- TiZrCN (space group No. 123): PBEsol N(E) within ~0.2 eV of EF 0.321 states/eV per atom, mean carrier speed at the Fermi energy 6.230 10⁵ m/s
- Zn3InScO6 (space group R3m): LDA volume 12.0 Å³ per atom
- Hf3Nb2O10 (space group No. 139): r2SCAN+rVV10 calculated band gap 0.00 eV
- YSc2N3 (space group No. 12): r2SCAN (remark: doubtful) conduction-band effective mass 0.23 mₑ